Computed values

An O atom (bonded to 2 In and 1 Zn; 2.73 Å from the defect) at an O vacancy holding one H (charge +1; as H on metal; the missing O was bonded to 1 In and 2 Zn; nearest metals In at 1.9 Å, Zn at 2.2 Å, Zn at 2.3 Å, Zn at 3.3 Å and In at 4.1 Å) in amorphous InGaZnO4 of low density (5.24 g/cm³) was studied in r²SCAN (remark: such values missed their lab check; a learned potential made the glass; includes a lasting rearrangement of the glass), where its ¹⁷O C_Q equals 6.22 MHz and its EFG tensor asymmetry equals 0.28.